Computed values

| compound | symmetry | case | method | remark | result |
|---|---|---|---|---|---|
| Rb₂PbCd₂Se₄ | C2/m | under uniaxial strain of +3% in the [010] direction, other dimensions fixed | DFT (r2SCAN) | - | strain-induced change in total energy 4.448 meV atom⁻¹; uniaxial tensile stress (negative in compression) 1.468 GPa |
| PdPtH6 | R-3 | - | TM | - | mean density of states in a window of roughly ±0.2 eV centred on E_F 0.146 states/eV per atom |
| Pb₂Sn₂Se₂TeS | Cm | uniaxially strained by -1.6% along [010] | DFT (r2SCAN) | doubtful: the cells may differ in a second way, such as a distortion that only some of them made, so their differences needn't come from the stated change | lowest q = 0 optical phonon frequency ν_opt (minus sign if imaginary) 25.63 cm-1 |
| LaCuGe2Si | I4mm | - | MACE-MPA-0 (machine-learned potential) | - | volume per atom 19.4 Å³ per atom |
| Na2H6GeO6 | R-3 | - | hybrid DFT (HSE06) | - | computed direct band gap 6.230 eV |
| Sr₆AsN | C2/m | - | DFT (r2SCAN) | - | lowest q = 0 optical phonon frequency ν_opt (minus sign if imaginary) 53.14 cm-1 |
| Ta₃NbV₂C₆ | P3m1 | - | DFT (r2SCAN) | - | formation enthalpy -0.65 eV/atom |
| CuInSiGeO₆ | R3 | - | SevenNet-0 (machine-learned potential) | - | formation enthalpy -1.52 eV/atom |